Calculated properties

At the r2SCAN meta-GGA level, an ordered alloy with Ta substituting for 1 of 16 Ru atoms in ruthenium in #194 (Ru<sub>15</sub>Ta (P-6m2), uncharged cell, stretched in the [0001] direction with all other strains free to relax) (remark: run without spin, though a magnetic state lies lower at the highest stress) shows a lateral strain in the [2-1-10] direction at 1% elongation of -0.2 %, a lateral strain in the [2-1-10] direction at 2.5% elongation of -0.6 %, a lateral strain in the [2-1-10] direction at 5% elongation of -1.0 %, a lateral strain in the [2-1-10] direction at 7.5% elongation of -1.4 %, a lateral strain in the [2-1-10] direction at 8.8% elongation of -1.6 % and a lateral strain in the [2-1-10] direction at 10% elongation of -1.8 %.

According to RPBE//r²SCAN+rVV10, the etch step (*Sb)2(*SbH)GaCl → the surface without it + GaCl(g) (GaCl leaving; once the site has reacted with 1 HCl) on bare GaSb(110) (1.58 nm² cell) (remark: not checked against measurements) has a reaction energy including product desorption of 0.97 eV and an energy to desorb the gaseous product of 0.43 eV.

At the RPBE level, Sn diffusion along the coincident-site Rh(111)/SiO<sub>2</sub>(0001) heterointerface (O-terminated α-quartz SiO<sub>2</sub>) (13:4 heterointerface supercell, azimuthal angle 13.9°, misfit strain of -1.5% and -1.5% accommodated in SiO<sub>2</sub>) (remark: the same calculation in r2SCAN missed its lab check; an idealized interface) shows a migration energy of the substitutional tin–rhodium vacancy complex along [-101] of 2.23 eV and a migration energy of the substitutional tin–rhodium vacancy complex along [1-21] of 2.23 eV.

At the optB88-vdW//rev-vdW-DF2 level, the reaction SiH3N(C(CH3)(NCH3))(CH3)* → SiH2N(C(CH3)(NCH3))(CH3)* + H* on Co/Si-terminated CoSi2(110) (remark: not checked against measurements) shows a reaction energy for separately adsorbed reactants and products of -1.30 eV.

At the HISS level, H_i defect in amorphous In-Si-Zn oxide, cation ratio In:Si:Zn = 3:1:2 (structure 2, 145 atoms per cell, E<sub>F</sub> = E<sub>C</sub>, μ = ½E(H<sub>2</sub>)) (remark: a learned potential made the glass; the activation energy is too high, to judge by measurements on In-Ga-Zn oxides) shows a combined formation (lowest) and long-range migration energy, E<sub>f</sub> + E<sub>b</sub>, in the +1 charge state of 0.80 eV.

According to r²SCAN+rVV10, a shorted capacitor of polar (Pca21) HfO2 (001) between Mo(110) electrodes (8 cation planes thick, bcc Mo strained to fit the film, abrupt single-domain model, polarization counted from cubic fluorite, polarized from bottom to top, with one O moved from the film's outermost layer into the electrode at the bottom interface, one per 79 Å², neutral cell, planes counted from the interface that the polarization points away from) (remark: not checked against measurements) has a local density of states at the Fermi energy in cation plane 1 of 0.11 per eV per cation, a local density of states at the Fermi energy in cation plane 2 of 0.0069 per eV per cation, a local density of states at the Fermi energy in cation plane 3 of 0.00039 per eV per cation, a local density of states at the Fermi energy in cation plane 4 of 2.7e-05 per eV per cation, a local density of states at the Fermi energy in cation plane 5 of 4.8e-05 per eV per cation and a local density of states at the Fermi energy in cation plane 6 of 0.00063 per eV per cation.

According to r²SCAN ΔSCF on r²SCAN+rVV10 geometries, an N atom (in C4H13N2OSn; bonded to 2 C and Sn) of the adsorbed product of the step O-Sn(NMe2)3* + H2O → O-Sn(NMe2)2(OH)* + HNMe2 (earlier: Sn(NMe2)4 binds at O-H and loses NMe2 as HNMe2) on ZnO(0001) (wurtzite, hydroxylated, 5.6 bridging OH/nm²) (adsorption density 0.92 nm⁻²) (remark: its lab check passed, but had no case like this; the slab has an unscreened polarization field; the slab's own field lowers the top's lines by roughly 0.2 eV against the substrate's; the product may have lower forms) has a binding energy E<sub>b</sub> of the nitrogen 1s level with respect to the vacuum level of the surface without adsorbates (calibrated to one measured line) of 401.07 eV.

According to harmonic transition-state theory on RPBE//rev-vdW-DF2, the reaction HCHO* → HCO* + H* on Mo(110) precovered with 6.2 I per nm² (1.12 nm² cell) has a log10 of the forward rate constant in s⁻¹ at 200 °C of 10.5, a log10 of the forward rate constant in s⁻¹ at 300 °C of 10.9, a log10 of the forward rate constant in s⁻¹ at 400 °C of 11.3 and a log10 k<sub>b</sub> (s⁻¹ per site, unit coverages) at 300 °C of 5.3.

According to r²SCAN + one-dimensional multiphonon theory with HSE06 coupling, the hydrogen interstitial (H<sub>i</sub>) in wurtzite beryllium oxide (N↑ − N↓ equivalent to 1 μB at q = 0 and 0 μB at q = -1) (remark: one charge is never the lowest (negative U); other routes probably dominate; such values missed their lab check badly, and real capture can be far faster) has a hole-capture cross section of the -1 charge state at room temperature, direct multiphonon process of 1.2e-16 cm².

At the B2GP-PLYP-D3(BJ)//ωB97X-D3(BJ) level, the gas-phase dissociative electron attachment e⁻ + La(NH2)(NMe2)2 → La(NH2)(NMe2) + NMe2⁻ (remark: not checked against measurements) shows a minimum energy thermochemically required for the reaction at 0 K of 3.04 eV.

According to RPBE ΔSCF on r²SCAN+rVV10 geometries, a Br atom (bonded to Ti) of intact adsorbed TiBr4 on adsorbate-free Ir(111) (adsorption density 0.98 nm⁻²) (remark: its lab check passed, but had no case like this) has a BE(Br 3d5/2) relative to the Fermi edge with single-line experimental calibration of 68.20 eV.

According to LAK on r²SCAN geometries, an O atom (neighbours Ga at 1.77 Å (which has 3 O), Ga at 1.93 Å (5 O), Ga at 2.08 Å (5 O); 2.64 Å from the defect) at an O vacancy (charge +1; the missing O was bonded to 2 Ga and 1 Zn; nearest metals Ga at 1.7 Å, Ga at 1.7 Å, Zn at 2.1 Å, Zn at 3.6 Å and Zn at 3.8 Å) in amorphous gallium-zinc oxide (2:1 Ga:Zn) (remark: a learned potential made the glass; this form is never the stable one in HSE06) has a site-projected s spin magnetisation (PAW sphere) of 0.003 electrons and a p component of the local spin magnetization in the PAW sphere of 0.069 electrons.

At the rev-vdW-DF2 level, RuH<sub>2</sub>(PF<sub>3</sub>)<sub>4</sub> adsorbed on Al-terminated RuAl(100) with 14.9 × 10¹⁴ atoms/cm² of predeposited Al (cell cross-section 1.61 nm^2) (remark: the layer is metastable) shows a sum of net atomic Bader charges over the adsorbate of -0.17 e, a work function change upon adsorption, ΔΦ of -0.02 eV and a highest harmonic vibrational frequency of the adsorbate of 1879 cm-1.

According to r²SCAN on HSE06 geometries, a defect pair of a substitutional oxygen dopant and a substitutional beryllium dopant (OC–BeC) in cubic diamond (carbon) (charge -1, spin 1/2, about Cs symmetry, nucleus: C with 4 C at 1.49 to 1.55 Å, 1.49 Å from the atom with the most spin) (remark: in a test radical the isotropic part was over 25% off the all-electron value) has an A<sub>iso</sub>(¹³C) of -27.8 MHz and a dipolar part of the ¹³C hyperfine interaction, (A∥ − A<sub>iso</sub>)/2 of 1.00 MHz.

At the HSE06 on r²SCAN geometries level, an O atom (bonded to 3 Ga; 2.87 Å from the defect) at interstitial H (charge -1; as a hydroxyl; nearest metals Ga at 2.4 Å, Ga at 2.5 Å, Ga at 2.8 Å, Ga at 3.0 Å and Ga at 3.2 Å) in amorphous gallium-zinc oxide (5:1 Ga:Zn) (remark: such values missed their lab check; a learned potential made the glass; metals trap two of the electrons; includes a lasting rearrangement of the glass) shows a ¹⁷O quadrupolar coupling constant C_Q of 5.88 MHz.

According to PBEsol on r²SCAN geometries, Au substituting for Ti in amorphous Ti<sub>47</sub>N<sub>33</sub>O<sub>20</sub> (mean of the per-site values) (remark: not checked against measurements; a learned potential made the glass; some hops differ from the host atom's; some hops don't start from their lowest state; only 2 sites gave a value; sites were chosen for an easy hop of the host's atom) has an E<sub>b</sub>(solute–V_Ti), neighbouring pair, positive for attraction of 0.33 eV and an activation energy offset from titanium self-diffusion by vacancy hopping (migration energy difference minus vacancy binding energy) of -0.36 eV.

According to HSE06 on r²SCAN geometries, a Zn atom (bonded to 4 O; 3.79 Å from the defect) at interstitial H (charge -1; as a hydroxyl; nearest metals Zn at 2.0 Å, Zn at 2.3 Å, Zn at 2.5 Å, Zn at 2.5 Å and Zn at 2.8 Å) in amorphous indium-zinc oxide (1:5 In:Zn) (remark: such values missed their lab check; a learned potential made the glass; it may ionize in a larger cell; metals trap two of the electrons, and in HSE06 such forms are almost never as stable as charge +1) has a nuclear quadrupole coupling constant C_Q of ⁶⁷Zn of 24.3 MHz.

At the PBEsol on HSE06 geometries level, a defect pair of scandium on the hafnium site and lanthanum on the hafnium site (ScHf–LaHf) in monoclinic hafnium oxide (charge -1, spin 1/2, about C1 symmetry, nucleus: Hf with 7 O at 2.01 to 2.32 Å, 2.07 Å from the atom with the most spin) (remark: this charge is never the stable one; the isotropic part lacks core polarization) shows an isotropic component of the ¹⁷⁷Hf hyperfine tensor of -16.1 MHz and a ¹⁷⁷Hf anisotropic hyperfine parameter b (A∥ = a + 2b) of -0.71 MHz.

According to r2SCAN meta-GGA, the platinum interstitial (Pt<sub>i</sub>) in cubic InAl<sub>3</sub>P<sub>4</sub> in #215 (ordered alloy) has a Bader charge on Pt for defect charge state q = +2 of -1.07 e, a Bader charge on Pt for defect charge state q = +1 of -1.14 e and a Bader charge on Pt for defect charge state q = 0 of -1.17 e.

According to HSE06 ΔSCF on r²SCAN geometries, a defect pair of scandium on the magnesium site and sodium on the magnesium site (ScMg–NaMg) in magnesium oxide (charge 0, atom: O with 4 Mg at 2.03 to 2.14 Å, 1 Sc at 2.08 Å and 1 Na at 2.24 Å, 2.1 Å from the defect) (remark: such values missed their lab check) has a binding-energy shift of the O 1s photoemission peak from its position in the defect-free material of -0.02 eV.

According to optB88-vdW//rev-vdW-DF2, an adlayer of CN on Al/Cu-terminated θ-CuAl<sub>2</sub>(101) (cell cross-section 1.41 nm^2) (remark: not checked against measurements; the surface itself rearranges) has an average formation energy per adsorbate at a coverage of 4.3 nm⁻², relative to gas-phase CH<sub>4</sub>, NH<sub>3</sub> and H<sub>2</sub> of 2.14 eV.

At the RPBE//r²SCAN+rVV10 level, the reaction H2O(g) → OH* + H* (dissociative adsorption; OH goes to the Sn atom and H to the Ge atom) at the two atoms of one dimer (bare Ge and bare Sn) on otherwise H-passivated Ge(001)-2×1 surface (periodic surface cell, 2.56 nm²) (remark: r2SCAN+rVV10 missed its lab check on barriers) shows an activation energy from the adsorbed state of 1.10 eV, a relative energy of the transition state (zero = separated reactants) of 0.89 eV and a reverse barrier of 1.31 eV.

According to HSE06 on r²SCAN geometries, a Zn atom (bonded to 5 O at 1.91 to 2.48 Å) in amorphous gallium-zinc oxide (1:5 Ga:Zn) (melt-quench model no. 3, without defects) (remark: such values missed their lab check; a learned potential made the glass; the sign means little, as η is near 1) has a nuclear quadrupole coupling constant C_Q of ⁶⁷Zn of -23.2 MHz.

According to LAK with a full core hole on r²SCAN geometries, an O atom (neighbours Zn at 2.01 Å (which has 4 O), Zn at 2.04 Å (5 O), In at 2.12 Å (5 O), In at 2.15 Å (5 O); 2.12 Å from the defect) at an O vacancy (charge +2; the missing O was bonded to 1 In, 1 Ga and 2 Zn; nearest metals Zn at 1.8 Å, In at 2.1 Å, Zn at 2.5 Å, Ga at 2.7 Å and Zn at 3.1 Å) in amorphous mixed oxide of indium, gallium and zinc in the atomic proportions 2:1:3 (1 eV line broadening, absolute energy scale set by the measured peak of ZnO) (remark: not checked against measurements; a learned potential made the glass; includes a lasting rearrangement of the glass) has an O K-edge XAS peak cross-section (1st of 5 peaks) of 0.79 Mb, a σ<sub>peak</sub> (O K-edge, 2nd of 5 peaks) of 0.95 Mb, an O K-edge XANES intensity at the top of peak 3 of 5 (as a cross section) of 0.49 Mb, a maximum cross-section of the 4th of 5 peaks in the O K-edge absorption spectrum of 0.60 Mb and a maximum cross-section of the 5th of 5 peaks in the O K-edge absorption spectrum of 0.48 Mb.